TiSi₂ (Cmcm, No. 63), freestanding 0.45-nm-diameter nanowire oriented along the [100] direction, longitudinal transport at 300 K, one 4-atom TiSi₃ unit per period | PBEsol on rescaled r2SCAN geometries (remark: not checked against measurements; partly reconstructed from the ideal cut) | ballistic Landauer conductance at μ − E_F = -0.2 eV: 1.55 G₀ | ballistic Landauer conductance at μ − E_F = -0.1 eV: 1.27 G₀ | ballistic Landauer conductance at μ − E_F = +0.1 eV: 2.42 G₀ | ballistic Landauer conductance at μ − E_F = +0.2 eV: 2.47 G₀
amorphous InGaZnO4 with 6.9 OH per nm², surface Ga atom (bonded to 3 O, and to N of the adsorbate; 1.2 Å below the adsorbate-free surface's top heavy atom) beside intact adsorbed Ga(NMe2)3, coverage 0.86 per nm² | HSE06 ΔSCF on r2SCAN+rVV10 geometries (remark: its lab check passed, but had no case like this; one small patch, and a learned potential made the glass; the surface is metastable, as it has a lower form; a bond of the surface opens) | Ga 2p3/2 chemical shift referenced to the substrate's own Ga 2p3/2 line: 0.48 eV
wurtzite BeO, N in an interstitial position, q = -1, without phonon-carrier scattering, orientational average | r2SCAN + T-matrix and Boltzmann transport (remark: this method missed its lab check on dopants that give free carriers; the defect's scattering is probably a little low) | phonon thermal conductivity at 300 K and a defect density of 1 × 10¹⁷ cm⁻³: 353 W/(m·K) | lattice thermal conductivity (LTC) with 1 × 10^18 defects/cm^3 at T = 300 K: 347 W/(m·K) | lattice thermal conductivity at 300 K for a defect concentration of 1 × 10¹⁹ cm⁻³: 303 W/(m·K) | κ_L at 300 K with 1 × 10²⁰ defects/cm³: 155 W/(m·K) | lattice thermal conductivity κ_L (300 K, 1e21 defects/cm³): 47.1 W/(m·K)
monoclinic Ga₂O₃, In incorporated on the Ga sublattice paired with Be incorporated on the Ga sublattice, charge +1, spin 1, on the Ga site with 4 O at a mean 1.84 Å and the Ga site with 6 O at a mean 2.00 Å, about C1 symmetry, nucleus: Ga with 6 O at 1.91 to 2.11 Å, 4.19 Å from the atom with the most spin | hybrid DFT (HSE06) | Voronoi spin population of the atom: -0.005 electrons | local s-channel spin population (PAW-sphere projection): -0.002 electrons | p-projected spin magnetization within the atom's PAW sphere: -0.004 electrons | N_d↑ − N_d↓ in the atom's PAW sphere: -0.001 electrons
monoclinic ZrO₂ (P2₁/c, No. 14), S incorporated on the O sublattice, charge +3, spin 1/2, on the O site with 3 Zr at a mean 2.09 Å, about C1 symmetry, nucleus: S with 1 O at 1.64 Å and 4 Zr at 2.52 to 3.09 Å, part of the defect and with the most spin | DD-PBE0 on HSE06 geometries (remark: this charge is never the stable one; the sign means little, as η is near 1) | C_Q(³³S): 44.7 MHz
NbSi2 (P6222), P trapped at a vacancy of Nb | r2SCAN+rVV10 on rescaled r2SCAN geometries (remark: not checked against measurements) | base-10 logarithm of the number of vacancies per host atom needed to bind half of the phosphorus atoms at 100 °C: -34.1 | base-10 logarithm of the number of vacancies per host atom needed to bind half of the phosphorus atoms at 400 °C: -19.6 | base-10 logarithm of the number of vacancies per host atom needed to bind half of the phosphorus atoms at 800 °C: -12.9
the reaction H2O* → OH* + H* on Rh(211) precovered with 1.7 acac per nm², 1.78 nm² cell, acac: acetylacetonate | rev-vdW-DF2 (remark: this method missed its lab check on clean surfaces' barriers) | reaction barrier measured from the adsorbed reactant: 0.90 eV | E_TS − E(separately adsorbed products): 1.15 eV
Mo(110) (clean), band of the symmetric Mo-F stretch of F bonded to three Mo (2 modes per cell) at the reacting site before the step WF4* → WF3* + F* (earlier: WF6 dissociates at its bond to F, then the fragment gives F to the face), 1.1 nm² surface cell | r2SCAN+rVV10 | average length of the stretching bonds: 2.177 angstrom | Cartesian interatomic force constant along the bond: 5.9 eV/Å²